First-principles data

According to GGA-PBE, CdZrCSe (space group P3m1, No. 156) has a cell parameter a of 4.032 angstrom, a c of 6.619 angstrom, a density of 5.249 g/cm3, an average distance from each atom to its closest neighbor of 2.233 angstrom and a closest atom–atom distance of 1.959 angstrom.

According to RPBE, a free-standing 2D crystal of titanium(IV) sulfide (space group P3̄m1, No. 164) (3-layer stack) (remark: doubtful) has a N(E) within ~0.2 eV of EF of 0.142 states/eV per atom.